Calculations on Cu<sub>2</sub>GeTeSe<sub>2</sub> [No. 44] with r²SCAN yield a G-modulus of 29 GPa and an E of 75 GPa.

With r²SCAN, we obtain for ScNiB4 [Pbam] a G-modulus of 155 GPa and an E of 376 GPa.